DFT results

RPBE run on ScNi₄P₃(102) surface (P4/mmm, tetragonal) finished: E_ads(H) from RPBE = 0.32 eV, E_ads(S) from RPBE = -1.15 eV, ΔE_H* − ΔE_S* (RPBE) = 1.47 eV
RPBE run on Ni₂Pt₇(0001) surface (P3̄1m, trigonal), slab: large finished: E_ads(H) from RPBE = -0.11 eV, E_ads(S) from RPBE = -0.86 eV, ΔE_H* − ΔE_S* (RPBE) = 0.74 eV
RPBE run on Pd₁₂P₁₁S₁₃(001) surface (P1, triclinic), slab: large finished: E_ads(H) from RPBE = -0.65 eV, E_ads(S) from RPBE = 0.55 eV, ΔE_H* − ΔE_S* (RPBE) = -1.20 eV
RPBE run on infinite-layer LaNiO₂(001) surface finished: E_ads(H) from RPBE = -0.17 eV, ΔE_ads(CO) at the RPBE level = -0.78 eV, ΔE(*H) − ΔE(*CO) (GGA-RPBE) = 0.60 eV
RPBE run on RuIrGa₂ (P4/mmm, tetragonal), slab: large finished: E_ads(H) from RPBE = -0.52 eV, E_ads(S) from RPBE = -1.45 eV, ΔE_H* − ΔE_S* (RPBE) = 0.93 eV
RPBE run on Zr6Ge2Si9P (P-1), (001) surface, slab: large finished: E_ads(H) from RPBE = -0.44 eV, E_ads(S) from RPBE = -0.97 eV, ΔE_H* − ΔE_S* (RPBE) = 0.53 eV
RPBE run on Cu₅Hg₂BeGe₂Te₁₀(001) surface (I4̄, tetragonal) finished: E_ads(H) from RPBE = 0.45 eV, ΔE_ads(CO) at the RPBE level = -0.02 eV, ΔE(*H) − ΔE(*CO) (GGA-RPBE) = 0.47 eV
RPBE run on Ti₃SiN₂(101̄0) surface (P6₃/mmc, hexagonal) finished: E_ads(H) from RPBE = -0.14 eV
RPBE run on CuBS₂(110) surface (I4̄2d, tetragonal) finished: E_ads(H) from RPBE = 0.34 eV
RPBE run on La3Cu4Sn4 (Immm), (110) surface finished: E_ads(H) from RPBE = -0.14 eV
RPBE run on LuHf2ZrC2N2 (Pmma), (001) surface, slab: large finished: E_ads(H) from RPBE = 0.51 eV
RPBE run on NiCu₄Zn(113) surface (Pmma, orthorhombic) (remark: relaxed again to a volume 8% larger than its try's) finished: E_ads(H) from RPBE = -0.39 eV
RPBE run on KNi₂CoO₄(021) surface (Cmmm, orthorhombic) finished: E_ads(H) from RPBE = -0.39 eV
RPBE run on Ni₂GaSn(010) surface (Pmn2₁, orthorhombic) (remark: relaxed again to a volume 8% larger than its try's) finished: E_ads(H) from RPBE = -0.04 eV
RPBE run on MgPdTe(110) surface (F4̄3m, cubic), slab: large finished: E_ads(H) from RPBE = 0.06 eV, ΔE_ads(CO) at the RPBE level = -0.86 eV, ΔE(*H) − ΔE(*CO) (GGA-RPBE) = 0.92 eV
RPBE run on Rh4In3Al (P2/m), (001) surface finished: E_ads(H) from RPBE = -0.25 eV
RPBE run on Mn7Ni2Al7 (P4/mmm), (108) surface finished: E_ads(H) from RPBE = -0.53 eV, E_ads(N) from RPBE = -1.06 eV, ΔE_H* − ΔE_N* (RPBE) = 0.53 eV
RPBE run on Pd6InBBi (F-43m), (111) surface, slab: large (remark: relaxed again to a volume 8% larger than its try's) finished: E_ads(H) from RPBE = -0.49 eV, E_ads(S) from RPBE = -0.84 eV, ΔE_H* − ΔE_S* (RPBE) = 0.35 eV
RPBE run on Zr2In5Te2 (I4/mmm), (001) surface, slab: large finished: E_ads(H) from RPBE = 0.41 eV, ΔE_ads(CO) at the RPBE level = -0.62 eV, ΔE(*H) − ΔE(*CO) (GGA-RPBE) = 1.03 eV
RPBE run on Li₂PdSn(111) surface (F4̄3m, cubic) finished: E_ads(H) from RPBE = -0.23 eV
RPBE run on RhIr₃Ge₄(011) surface (Pm, monoclinic) finished: E_ads(H) from RPBE = -0.38 eV, E_ads(S) from RPBE = -0.79 eV, ΔE_H* − ΔE_S* (RPBE) = 0.41 eV
RPBE run on Li₃Rh₄AgCd₄Sn₄(110) surface (P4̄3m, cubic) (remark: relaxed again to a volume 9% larger than its try's) finished: E_ads(H) from RPBE = -0.18 eV
RPBE run on MgNi4P2 (P42/mnm), (211) surface finished: E_ads(H) from RPBE = -0.44 eV, ΔE_ads(CH₃) at the RPBE level = 0.42 eV, ΔE(*H) − ΔE(*CH₃) (GGA-RPBE) = -0.86 eV
RPBE run on Pt₈Al(301) surface (I4/mmm, tetragonal) finished: E_ads(H) from RPBE = -0.35 eV, ΔE_ads(OH) at the RPBE level = 0.12 eV, ΔE(*H) − ΔE(*OH) (GGA-RPBE) = -0.47 eV